DFT results

Calculations on tetragonal BaGe2RuZn (I-4m2, #119) with r²SCAN yield a ρph(300 K) in the ab plane of 28.81 μΩ-cm, a c-axis resistivity due to electron-phonon scattering at 300 K of 186.5 μΩ-cm, a dimensionless electron–phonon coupling λel-ph of 0.530 and a conduction-electron mean free path at 300 K of 4.298 nm. Calculations on tetragonal IrNb2Zn (P4/mmm, #123) with r²SCAN (remark: doubtful) yield a ρph(300 K) in the ab plane of 30.31 μΩ-cm, a c-axis resistivity due to electron-phonon scattering at 300 K of 47.86 μΩ-cm, a dimensionless electron–phonon coupling λel-ph of 1.094 and a conduction-electron mean free path at 300 K of 3.133 nm.